formula  space group  system  method  remark  result  experiment
Hf₂Ta₄Si₃Ge  Amm2, no. 38  -  GGA-PBEsol  -  density of states within about 0.4 eV of the Fermi energy 0.304 states/eV per atom; Voigt–Reuss–Hill shear modulus 124.5 GPa; Young's modulus (Voigt–Reuss–Hill average) 308.4 GPa; Γ-point frequency of the computational cell's topmost phonon branch 457.0 cm⁻¹; mixing energy relative to HfTa₂Si₂ and HfTa₂Ge₂ in the P4/mbm structure -0.111 meV atom⁻¹; Poisson's ratio (Voigt–Reuss–Hill average) 0.238  -
CoNi5S8  I-4m2  neutral S interstitial, 28-atom cell  GGA-PBEsol  -  density of states within about 0.4 eV of the Fermi energy 0.562 states/eV per atom  -
Nb₂FeB₂  P4/mbm, no. 127  neutral V_{Nb} center, calculated in a cell of 30 atoms  GGA-PBEsol  -  density of states within about 0.4 eV of the Fermi energy 0.585 states/eV per atom; spin polarization near the Fermi level 29.69 %; total spin magnetic moment of the cell 5.952 μ_B; highest spin moment of any atom 1.490 μ_B  -
Ti₄InBiN₂  P6̄m2, no. 187  neutral Bi_{Ti} center (site 2 of 2), 32-atom host supercell, chemical potentials taken from the elemental phases  GGA-PBEsol  -  E_form 4.96 eV  -
CoAsS (cobalt sulfarsenide)  Pmn2₁, no. 31  (010)-oriented surface, 4.5 Å slab  HSE  doubtful  electron work function 4.74 eV  -
W (tungsten)  Pm3̄n, no. 223  (311)-oriented surface, 5.1 Å slab  r2SCAN+SOC  doubtful: it includes the strain energy of another functional's geometry  γ_surf 3.81 J/m2  W (Im-3m): mean surface energy 2.9 J/m²
PtAg₂Cu₃  Pmmm, no. 47  (110)-oriented surface, 8.8 Å slab  GGA-PBEsol  -  density of states within about 0.2 eV of the Fermi energy 0.385 states/eV per atom  -
NiCuTe  F4̄3m, no. 216  (110)-oriented surface, 8.2 Å slab  DFT-LDA  doubtful: it includes the strain energy of another functional's geometry  γ_surf 0.96 J/m2  -
SnSi₄CGe₄  I4̄m2, no. 119  P_{C} center, 1 of 5 replaced  SOGGA  -  density of states within about 0.4 eV of the Fermi energy 0.174 states/eV per atom  -
ScAuGa  P6̄m2, no. 187  neutral V_{Sc} center (site 1 of 2), 36-atom host supercell, chemical potentials taken from the elemental phases  SevenNet-0 (machine-learned potential)  -  E_form 1.92 eV  -
M-fergusonite samarium niobate  -  -  PBEsol+SOC  -  magnetization M 0.83 μB/atom  -
Sc₆Ru₅Sn  Immm, no. 71  (001)-oriented surface, 13.5 Å slab  HSEsol  doubtful: it includes the strain energy of another functional's geometry  γ_surf 2.51 J/m2  -
9R-BaRuO3  R-3m  -  HSE12s  -  density of states within about 0.4 eV of the Fermi energy 0.354 states/eV per atom  -
Zn₄Al₃  P6₃/m, no. 176  neutral Zn_{Al} center, calculated in a cell of 28 atoms  r²SCAN  -  density of states within about 0.4 eV of the Fermi energy 0.334 states/eV per atom  -
PdAuIn₂  P4/mmm, no. 123  (110)-oriented surface, 4.7 Å slab  DFT-LDA  doubtful: it includes the strain energy of another functional's geometry  γ_surf 0.96 J/m2  -
SrCa₃Ag₄  P4/mmm, no. 123  -  MACE-MPA-0 (machine-learned potential)  -  atomic volume 27.2 Å³ per atom  -